{"compound": "MgO", "space_group": "Fm-3m", "system": "N on O's site, charge -1, no free-carrier scattering, 1e20 defects/cm³", "method": "PBEsol (partly with r²SCAN force constants) + T-matrix and Boltzmann transport", "remark": "the same calculation in r2SCAN missed its lab check on dopants that give free carriers; the defect's scattering is probably a little low", "average phonon-defect scattering rate at 2 THz due to force-constant changes only [ns⁻¹]": 0.0083, "average phonon-defect scattering rate at 3 THz due to force-constant changes only [ns⁻¹]": 0.13, "average phonon-defect scattering rate at 4 THz due to force-constant changes only [ns⁻¹]": 0.76, "average phonon-defect scattering rate at 6 THz due to force-constant changes only [ns⁻¹]": 7.3, "average phonon-defect scattering rate at 8 THz due to force-constant changes only [ns⁻¹]": 35, "average phonon-defect scattering rate at 12 THz due to force-constant changes only [ns⁻¹]": 74}
{"compound": "bare TiN(100)", "system": "reaction [C5H4N]* + Hf(NMe2)4 → NMe2* + [C5H4N]Hf(NMe2)3* (Hf(NMe2)4 = tetrakis(dimethylamido)hafnium) at a full inhibitor layer of pyridine (bound by pyridine → C5H4N* + ½ H2; 4.5 per nm²), less one molecule per cell,, 1.78 nm² cell, gas at 10 Pa", "method": "transition-state theory on r²SCAN+rVV10", "remark": "not checked against measurements; from a constrained structure, not a true saddle; its electronic state is in doubt; the final products' energy is unknown; with estimated vibrations", "log10 of the site-normalized net reaction rate in s⁻¹ at 150 °C, with competing channels neglected": -37.1, "log10 of the site-normalized net reaction rate in s⁻¹ at 250 °C, with competing channels neglected": -31.5, "log10 of the site-normalized net reaction rate in s⁻¹ at 350 °C, with competing channels neglected": -27.6}
{"compound": "layer of Cl adatoms on the (321) surface of Mo", "system": "in-plane cell area 1.11 nm²", "method": "RPBE//rev-vdW-DF2", "average formation energy per adsorbate at a coverage of 0.9 nm⁻², relative to gas-phase Cl2 [eV]": -2.98, "average formation energy per adsorbate at a coverage of 3.6 nm⁻², relative to gas-phase Cl2 [eV]": -2.84, "average formation energy per adsorbate at a coverage of 5.4 nm⁻², relative to gas-phase Cl2 [eV]": -2.65, "average formation energy per adsorbate at a coverage of 7.2 nm⁻², relative to gas-phase Cl2 [eV]": -2.51, "average formation energy per adsorbate at a coverage of 9.0 nm⁻², relative to gas-phase Cl2 [eV]": -2.28, "average formation energy per adsorbate at a coverage of 10.8 nm⁻², relative to gas-phase Cl2 [eV]": -2.10}
{"compound": "amorphous oxide of Ga and Zn in the atomic ratio 2:1", "system": "O atom (bonded to 1 Ga and 2 Zn at 1.80 to 1.93 Å) (the 3rd highest in coupling of 3 such), defect-free, melt-quenched sample 2", "method": "HSE06 on r²SCAN geometries", "remark": "such values missed their lab check; a learned potential made the glass", "¹⁷O C_Q [MHz]": 5.30}
{"compound": "Si2N2O (amorphous)", "system": "reaction Si-N + NH3 → Si-NH2 + H-N of one molecule with one Si-N bond, for one representative 1.72 Å Si–N bond, attacked Si coordinated by 4 N, leaving N by 3 Si, at 118° and 128° to the breaking bond", "method": "PBE0-D3(BJ) on r²SCAN+rVV10 geometries", "remark": "not checked against measurements; a learned potential made the glass", "initial-state energy (molecule next to the bond) referenced to the free gas and the bare glass [eV]": 0.58}
{"compound": "gas-phase dissociative ionization e⁻ + SiMe2I2 → SiMeI2⁺ + CH3 + 2 e⁻", "method": "B2GP-PLYP-D3(BJ)//ωB97X-D3(BJ)", "remark": "not checked against measurements", "Eth (thermochemical, 0 K) [eV]": 10.59}
{"compound": "HfO2:Al,Si (P21/c monoclinic), Al on 6.25% and Si on 3.12% of cation sites, compensating vacancies on 1.56% of O sites", "system": "σ = 0, single SQS configuration, Hf29Al2SiO63", "method": "GGA-PBEsol", "remark": "not checked against measurements", "calculated band gap Eg (counting any defect levels) [eV]": 3.97}
{"compound": "P–Ni pair (neutral atoms, isolated)", "system": "zero of energy at infinitely separated atoms, lowest electronic state obtained", "method": "scalar-relativistic PBE0", "remark": "not checked against measurements", "interaction energy at a separation of 1.8 Å [eV]": -1.629}
{"compound": "the gas-phase dissociative ionization e⁻ + CHF3 → CF3 + H⁺ + 2 e⁻", "method": "B2GP-PLYP-D3(BJ)//ωB97X-D3(BJ)", "remark": "this method's mean absolute error is over its lab check's limit", "Eth (thermochemical, 0 K) [eV]": 18.00}
{"compound": "α-quartz SiO2(0001) with 9.7 geminal silanols per nm²", "system": "etch step (*O)2SiF2 + NH3(g) → (*O)SiF2(NH2) + *OH (NH3 breaking the Si-O back bond), 1.44 nm² cell", "method": "HSE06-D3(BJ)//r²SCAN+rVV10", "calculated band gap of the thin slab before the reaction step, including surface states [eV]": 7.41, "highest occupied orbital energy of the initial slab on the absolute vacuum scale [eV]": -9.11, "lowest unoccupied orbital energy of the initial slab on the absolute vacuum scale [eV]": -1.70, "calculated thin-slab band gap including surface states at the transition state [eV]": 6.69, "calculated bandgap of the thin slab with surface states in the adsorbed-product configuration [eV]": 7.47}
{"compound": "an isolated pair of neutral Zr and Au atoms", "system": "lowest electronic state found, spin-unrestricted", "method": "scalar-relativistic Hartree-Fock", "remark": "unlike r2SCAN's", "difference between the numbers of majority- and minority-spin electrons at 0.4 Å": 5, "difference between the numbers of majority- and minority-spin electrons at 0.45 Å": 5, "difference between the numbers of majority- and minority-spin electrons at 0.8 Å": 3}
{"compound": "the gas-phase reaction SiH3(NSi2H6) → SiH(NSi2H6) + H2", "system": "NSi2H6: disilylamido", "method": "CCSD(T)//PBE0-D3(BJ)", "enthalpy of reaction at 298 K [kJ mol⁻¹]": 173.9}